Compound; Symmetry; Theory; ρ [g/cm3]; avg. NN distance r_NN [Å]; a [Å]; Cell length c [Å]; B-site bond length averaged over the 4 nearest neighbours [Å]
trigonal In2B2PSb3; P3m1, No. 156; DFT-PBEsol; 5.768; 2.314; 3.953; 13.78; 2.324